{"formula": "Al2BaO4", "sg": "#193", "xc": "r2SCAN, of the electrons alone, at long wavelengths", "n_max − n_min": 0.008, "refr. index": 1.711, "expt.": "Al2BaO4 (P63): refractive index = 1.683 (at 589 nm)"}
{"formula": "BaMoO4", "sg": "#62", "xc": "r2SCAN+U, of the electrons alone, at long wavelengths", "n_max − n_min": 0.014, "refr. index": 1.804}
{"formula": "AlGe2Hf3LaO18Sr5", "sg": "#143", "xc": "r2SCAN, of the electrons alone, at long wavelengths", "n_max − n_min": 0.009, "refr. index": 2.019}
{"formula": "Al2NdO6Y", "sg": "#11", "xc": "r2SCAN, of the electrons alone, at long wavelengths", "n_max − n_min": 0.035, "refr. index": 2.006}
{"formula": "CeThTi6O16", "sg": "Cm", "xc": "r2SCAN, of the electrons alone, at long wavelengths", "n_max − n_min": 0.188, "refr. index": 2.408}
{"formula": "LaO4Ta", "sg": "#4", "xc": "r2SCAN, of the electrons alone, at long wavelengths", "n_max − n_min": 0.057, "refr. index": 2.171}
{"formula": "MoO5Sr2", "sg": "#1", "xc": "HSE06, of the electrons alone, at long wavelengths", "n_max − n_min": 0.061, "refr. index": 1.786}
{"formula": "BaO6Ta2", "sg": "#51", "xc": "r2SCAN, of the electrons alone, at long wavelengths", "n_max − n_min": 0.214, "refr. index": 2.152}
{"formula": "SrScAlO4", "sg": "Pnma", "xc": "HSE06, of the electrons alone, at long wavelengths", "n_max − n_min": 0.039, "refr. index": 1.917}
{"formula": "Hf3O8Sn", "sg": "#65", "xc": "r2SCAN, of the electrons alone, at long wavelengths", "n_max − n_min": 0.123, "refr. index": 2.068}
{"formula": "Hf2O6Zr", "sg": "#137", "xc": "HSE06, of the electrons alone, at long wavelengths", "n_max − n_min": 0.093, "refr. index": 2.134}
{"formula": "Gd2MgO6Zr", "sg": "#73", "xc": "HSE06, of the electrons alone, at long wavelengths", "n_max − n_min": 0.048, "refr. index": 1.931}